Task: estimate the HSE06 (partly with r2SCAN force constants) + T-matrix and Boltzmann transport result for interstitial Mn in alpha-Al2O3 (R-3c) (charge +3, 2 unpaired electrons, no free-carrier scattering, 1e20 defects/cm³, averaged over directions) (remark: the same calculation in r2SCAN missed its lab check on dopants that give free carriers; the defect's scattering is probably a little low; leaves out scattering by the defect's spin or reorientation).
Answer: relative decrease in lattice thermal conductivity κ<sub>L</sub> at 300 K 27 % and extra thermal resistivity at T = 300 K 10 m K/kW